PBEsol ΔSCF on r2SCAN+rVV10 geometries gives a surface Al atom (bonded to 4 O; 3.0 Å below the adsorbate-free surface's top heavy atom) beside reacted Mo(NtBu)2(NMe2)2 (turned into C12H31MoN4 (with H from the slab, on O)) on Al₂O₃ (amorphous, 7.2 surface OH per nm²) (θ = 0.45 nm⁻²) (remark: its lab check passed, but had no case like this; one small patch, and a learned potential made the glass; the surface is metastable, as it has a lower form; other products may be lower) a binding energy offset of the aluminum 2p3/2 photoemission peak from the substrate's own peak of 0.19 eV.
r2SCAN ΔSCF on r2SCAN+rVV10 geometries predicts that a surface Al atom (bonded to 3 N, and to Cl of the adsorbate; level with the adsorbate-free surface's top heavy atom) beside intact adsorbed SiHCl3 on bare AlN(10-10) (coverage 1.08 per nm²) (remark: its lab check passed, but had no case like this; partly dissociated, with a bond stretched by over 18%; at best metastable, as a reacted form is lower) has a binding energy offset of the aluminum 2p3/2 photoemission peak from the substrate's own peak of 0.49 eV, an Al 2p3/2 BE shift from the substrate line (initial-state part only) of 0.36 eV and an Al 2p3/2 final-state shift vs. the substrate line of 0.13 eV.